Calculated properties

| Compound | Space group | Method | Result | experimental value |
|---|---|---|---|---|
| Pd7Te | Fm-3m | r2SCAN | G 26 GPa; Young's modulus of elasticity 73 GPa | - |
| 4H-ZnS | - | r2SCAN | r2SCAN-BTE κl ∥ a at 300 K 31.35 W/(m·K); κph(300 K) parallel to b from the Peierls–Boltzmann equation at the r²SCAN level 31.35 W/(m·K); phonon thermal conductivity along the c axis at 300 K from r2SCAN Boltzmann transport calculations 30.11 W/(m·K); Λ50 at 300 K (phonon BTE, r2SCAN) 330.7 nm; r2SCAN-BTE orientationally averaged lattice thermal conductivity at 300 K in the isotopically pure limit 33.55 W/(m·K); four-phonon (4ph) share of scattering among the phonons responsible for heat transport at 300 K from the Peierls–Boltzmann equation in r2SCAN 18.0 % | ZnS (cubic, F-43m): thermal conductivity 27 W/(m K) (single crystal, undoped); ZnS (wurtzite, P63mc): thermal conductivity 27 W/(m K) (in the basal plane) |